Calculated properties

- Mg5Au6Al intermetallic (space group Immm): r²SCAN interband part of Im ε(ω) at a photon energy of 0.5 eV 88, interband part of Im ε(ω) at a photon energy of 0.75 eV 37, interband part of Im ε(ω) at a photon energy of 1 eV 25, interband part of Im ε(ω) at a photon energy of 1.25 eV 27, interband part of Im ε(ω) at a photon energy of 1.5 eV 32, interband part of Im ε(ω) at a photon energy of 2 eV 16
- TlFeSe2 (space group C2/m): r2SCAN+rVV10 Fe–Se nearest-neighbor distance 2.35 angstrom, Tl–Se nearest-neighbor distance 3.20 angstrom
- CaNi2(AsO4)2 (space group R-3): r2SCAN+U compression modulus 85 GPa
- HfZr2Ir3 intermetallic (space group Immm): r²SCAN small-sphere absorption in water over the 400–700 nm range 12 μm²/μm³, small-sphere absorption in water over the 700–1350 nm range 4.4 μm²/μm³
- Sc2MgZnGa2 intermetallic (space group P-6m2): r²SCAN real permittivity ε′ at 633 nm 0.00, dielectric loss factor ε″ at 633 nm wavelength 16
- La3Au2In4 (space group C2/m): r²SCAN real permittivity ε′ at 633 nm 0.78, dielectric loss factor ε″ at 633 nm wavelength 23
- CaB2O4 (calcium metaborate) (space group P6_3): r²SCAN mn* parallel to the (001) plane 7.5 m0, effective electron mass in the c direction 1.7 m0
- YTiCo intermetallic (space group P4/nmm): r²SCAN ωp 3.53 eV, RMS Fermi velocity 2.58 ×10⁵ m/s, resistivity–mean free path product (ρλ) 10.7 ×10⁻¹⁶ Ω m², minimum plasma frequency 3.29 eV, plasma frequency along the direction where it is highest 3.64 eV, product of resistivity and electron mean free path along the most favourable axis 10.2 ×10⁻¹⁶ Ω m²
- Y2Ni3PdGe4 (yttrium nickel palladium germanide) (space group P-4m2): r²SCAN Ni–Ge nearest-neighbor distance 2.32 angstrom, Pd–Ge nearest-neighbor distance 2.46 angstrom, Y–Ge nearest-neighbor distance 3.10 angstrom
- Al2(SeO4)3 (aluminium selenate) (space group R-3): r²SCAN enthalpy of formation -1.42 eV atom⁻¹; vs experiment: Al2(SeO4)3 (phase not stated): formation enthalpy -2561.7 kJ/mol (298.15 K, crystallinity not checked, solution calorimetry)
- Hf4C2TeSe (space group P-6m2): r²SCAN unscreened plasma energy of the conduction electrons 3.29 eV, unscreened plasma energy (minimum over polarisation directions) 2.53 eV, lowest-energy plasmon 19.82 eV, plasmonic quality factor −ε1/ε2 at 633 nm 0.07, absorptance averaged over the solar spectrum in the opaque limit 49 %, luminous transmittance of a 10 nm thick film 37 %
- Y4InTe2 (yttrium indium telluride) (space group Cmcm): r2SCAN+rVV10 mean atomic volume 30.4 Å^3/atom
- Ti3Pt2Ga3 (space group P-62m): r²SCAN total DOS at the Fermi energy calculated with SOC 0.42 per eV per atom
- PuCuIn5 intermetallic (space group P4/mmm): r²SCAN ωp 3.34 eV, RMS Fermi velocity 4.20 ×10⁵ m/s, resistivity–mean free path product (ρλ) 23.2 ×10⁻¹⁶ Ω m², minimum plasma frequency 2.05 eV, plasma frequency along the direction where it is highest 3.82 eV, product of resistivity and electron mean free path along the most favourable axis 18.2 ×10⁻¹⁶ Ω m²
- La2RuGa2 intermetallic (space group C2/m): r²SCAN C44 37.0 GPa, C55 22.2 GPa, C66 22.5 GPa, C15 -4.7 GPa, C25 1.9 GPa, C35 16.3 GPa
- Cu8O7 (copper oxide) (space group I-4m2): r²SCAN volume dependence of the magnetic moment, ∂ln m/∂ln V 0.17, bulk modulus B 126 GPa